When ordered Sr1.5Ca1.5Au2 (space group #38) is calculated with DFT-r2SCAN, the Sr-4d N(EF) per eV per Sr atom is 0.69, the Ca-3d N(EF) per eV per Ca atom is 0.63 and the Au-5d N(EF) per eV per Au atom is 0.045.
When AgCoTe4 (space group #12) is calculated with r2SCAN+rVV10, the Ag-4d N(EF) per eV per Ag atom is 0.047, the Co-3d N(EF) per eV per Co atom is 0.40, the Te-5s N(EF) per eV per Te atom is 0.016 and the Te-5p N(EF) per eV per Te atom is 0.31.
When MnNi4Ga (space group #12) is calculated with DFT-r2SCAN, the Mn-3d N(EF) per eV per Mn atom is 0.44, the Ni-3d N(EF) per eV per Ni atom is 0.74, the Ga-4s N(EF) per eV per Ga atom is 0.053 and the Ga-4p N(EF) per eV per Ga atom is 0.22.
We ran DFT-r2SCAN on Y3Mg3Au2Al (space group P-62m) and found that its Y-4d N(EF) per eV per Y atom is 1.12, its Au-5d N(EF) per eV per Au atom is 0.062 and its Al-3p N(EF) per eV per Al atom is 0.71.
We ran DFT-r2SCAN on Ti3VCo2 (space group P4/mmm) and found that its Ti-3d N(EF) per eV per Ti atom is 0.94, its V-3d N(EF) per eV per V atom is 1.26 and its Co-3d N(EF) per eV per Co atom is 0.26.
We ran DFT-r2SCAN on Nd3B2N4 (space group #71) and found that its Nd-5d N(EF) per eV per Nd atom is 0.21, its B-2p N(EF) per eV per B atom is 0.066 and its N-2p N(EF) per eV per N atom is 0.043.
When ordered Hf0.5Zr2.5Si2 (space group #83) is calculated with DFT-r2SCAN, the Hf-5d N(EF) per eV per Hf atom is 1.23, the Zr-4d N(EF) per eV per Zr atom is 0.95 and the Si-3p N(EF) per eV per Si atom is 0.13.
We ran DFT-r2SCAN on V3Pd2Pt3 (space group #71) and found that its V-3d N(EF) per eV per V atom is 1.41, its Pd-4d N(EF) per eV per Pd atom is 0.43 and its Pt-5d N(EF) per eV per Pt atom is 0.47.
We ran DFT-r2SCAN on Sr4Au2N (space group #139) and found that its Sr-4d N(EF) per eV per Sr atom is 0.39, its Au-5d N(EF) per eV per Au atom is 0.020 and its N-2p N(EF) per eV per N atom is 0.18.
When Fr2PuO5 (space group #123) is calculated with r2SCAN+U, the Pu-6d N(EF) per eV per Pu atom is 0.017, the Pu-5f N(EF) per eV per Pu atom is 0.43 and the O-2p N(EF) per eV per O atom is 0.60.
When Ir2CuZn8 (space group Immm) is calculated with DFT-r2SCAN, the Ir-5d N(EF) per eV per Ir atom is 0.47, the Cu-3d N(EF) per eV per Cu atom is 0.088 and the Zn-3d N(EF) per eV per Zn atom is 0.010.
We ran DFT-r2SCAN on Y2MoC2 (space group #136) and found that its Y-4d N(EF) per eV per Y atom is 0.42, its Mo-4d N(EF) per eV per Mo atom is 0.69 and its C-2p N(EF) per eV per C atom is 0.097.